Calculated properties

We ran r2SCAN molecular dynamics on one impact of a neutral 25 eV Ne atom on Cl-terminated Si(100)-(2×1) (one Cl per dimer atom) (polar angle 0°, aim 0.1 Å from highest Si, trajectory clearing Cl at 1.9 Å above the top by 0.75 Å and Si at the top by 0.10 Å, T_slab = 0 K) (remark: one trajectory, not a mean) and found that its Ne projectile depth at deepest penetration (from the topmost host atom, positive downward) is -2.14 Å, its nearest approach of the impinging particle to any chlorine atom is 1.40 Å, its nearest approach of the impinging particle to any silicon atom is 2.32 Å, its max. recoil KE of any Si slab atom is 1.36 eV and its max. recoil KE of any Cl slab atom is 11.98 eV.